DFT results

With r2SCAN+SOC, we obtain for the (1 0 0) face of Ag4Zn [C2/m] (9.5 Å thick film) a density of electronic states g(E) within roughly 0.2 eV on either side of the Fermi level of 0.284 states/eV per atom.
With vdW-DF2, we obtain for the (0 1 0) face of Ca2Cu2Si [C2/c] (11.0 Å thick film) a density of electronic states g(E) within roughly 0.2 eV on either side of the Fermi level of 0.473 states/eV per atom.
With GGA-PBEsol, we obtain for the (0 0 1) face of MnNi2 [I4_1/amd] (16.2 Å thick film) a density of electronic states g(E) within roughly 0.2 eV on either side of the Fermi level of 0.985 states/eV per atom, a spin polarisation near the Fermi level of 35.17 % and a highest spin magnetic moment among all atomic sites of 3.675 Bohr magnetons.
With r²SCAN, we obtain for the (100) surface of SrAg2Bi2 [P4/nmm] (4.7 Å film) a density of electronic states g(E) within roughly 0.2 eV on either side of the Fermi level of 0.230 states/eV per atom.
Calculations on the (1 1 0) face of Sc5RuPd4 [P4/mmm] (6.9 Å thick film) with HSE (remark: doubtful) yield a density of electronic states g(E) within roughly 0.2 eV on either side of the Fermi level of 0.546 states/eV per atom.
With HSE, we obtain for a (110) slab of NiAlP (ca. 12 Å thick, in the ordered crystal's own setting) a density of electronic states g(E) within roughly 0.2 eV on either side of the Fermi level of 0.123 states/eV per atom.
With HISS+SOC, we obtain for the (1 1 0) face of ScPdAuZn [F-43m] (13.5 Å thick film) a density of electronic states g(E) within roughly 0.2 eV on either side of the Fermi level of 0.391 states/eV per atom.
Calculations on the (11-20) face of CaLaNi4Ge2 [P-6m2] (6.1 Å thick film) with HSE (remark: doubtful) yield a density of electronic states g(E) within roughly 0.2 eV on either side of the Fermi level of 0.448 states/eV per atom.